DFT results

- trigonal ordered Sc₀.₅Ga₀.₅N [P3m1, no. 156]: HSE06 computed largest eigenvalue gap in the neighborhood of the Fermi level 3.392 eV, computed energy gap between occupied and unoccupied states 3.392 eV
- monoclinic Y₃Sc₅N₈ [Cm, no. 8]: r²SCAN+SOC computed largest eigenvalue gap in the neighborhood of the Fermi level 0.386 eV, computed energy gap between occupied and unoccupied states 0.386 eV
- Cs2LiCoC6N6 [Fm-3m], neutral Cs vacancy, 32-atom cell: HSE06 (remark: doubtful: the run may have ended in a false, metastable or unconverged electronic or spin state) computed largest eigenvalue gap in the neighborhood of the Fermi level 4.882 eV, computed energy gap between occupied and unoccupied states 0.000 eV, maximum local spin moment 0.462 μ_B
- rhombohedral K₂TlGaF₆ [R3̄, no. 148], point defect Br_F, substituted fraction x = 1/18: HSE06 computed largest eigenvalue gap in the neighborhood of the Fermi level 5.600 eV, computed energy gap between occupied and unoccupied states 5.600 eV
- MgAl2O4 [Cmcm], Zn substituting for Al, 1 in 20: PBEsol computed largest eigenvalue gap in the neighborhood of the Fermi level 4.873 eV, computed energy gap between occupied and unoccupied states 0.000 eV
- InSbSe₃, point defect V_Sb⁰ in a sheet, 35-site supercell: r2SCAN computed largest eigenvalue gap in the neighborhood of the Fermi level 1.259 eV, computed energy gap between occupied and unoccupied states 0.000 eV
- HgO [P3221], Ir substituting for Hg, 1 in 12: HSE06 computed largest eigenvalue gap in the neighborhood of the Fermi level 0.542 eV, computed energy gap between occupied and unoccupied states 0.436 eV, total spin magnetic moment of the cell 1 μ_B, maximum local spin moment 0.595 μ_B [experiment: undoped HgO (Pnma): band gap 2.2 eV]
- cubic KTaO₃, point defect Al_Ta, substituted fraction x = 1/8: GAM computed largest eigenvalue gap in the neighborhood of the Fermi level 1.898 eV, computed energy gap between occupied and unoccupied states 0.000 eV [experiment: undoped KTaO3 (perovskite, Pm-3m): band gap 3.6 eV]
- monoclinic CaC₂N₂S₂ [C2/c, no. 15], point defect Y_Ca, with 25% yttrium: r2SCAN computed largest eigenvalue gap in the neighborhood of the Fermi level 3.187 eV, computed energy gap between occupied and unoccupied states 0.000 eV
- tetragonal K₂TeI₄ [I4/mmm, no. 139]: sX-LDA computed largest eigenvalue gap in the neighborhood of the Fermi level 1.837 eV, computed energy gap between occupied and unoccupied states 1.837 eV
- monoclinic SrBiO₂Br [P2₁/m, no. 11], point defect Sb_Bi, substituted fraction x = 1/6: HISS computed largest eigenvalue gap in the neighborhood of the Fermi level 4.809 eV, computed energy gap between occupied and unoccupied states 4.809 eV
- SnGe2Si3N8 [R3m], Pb substituting for Ge (4-fold site), 1 in 4: HSE06 computed largest eigenvalue gap in the neighborhood of the Fermi level 2.806 eV, computed energy gap between occupied and unoccupied states 2.806 eV
- Ga6Al2P5As3 [Pm]: TM computed largest eigenvalue gap in the neighborhood of the Fermi level 1.231 eV, computed energy gap between occupied and unoccupied states 1.231 eV
- Sc5Al3N8 [P2/m], Zn substituting for Al (site 1 of 2), 1 in 6: EV93 computed largest eigenvalue gap in the neighborhood of the Fermi level 0.733 eV, computed energy gap between occupied and unoccupied states 0.000 eV
- ilmenite-type ZnGeO₃ [R3̄, no. 148], point defect Cr_Ge, substituted fraction x = 1/8: mBEEF computed largest eigenvalue gap in the neighborhood of the Fermi level 2.426 eV, computed energy gap between occupied and unoccupied states 0.000 eV
- tetragonal Ba₂MgS₂I₂ [I4/mmm, no. 139]: r²SCAN0 computed largest eigenvalue gap in the neighborhood of the Fermi level 4.278 eV, computed energy gap between occupied and unoccupied states 4.278 eV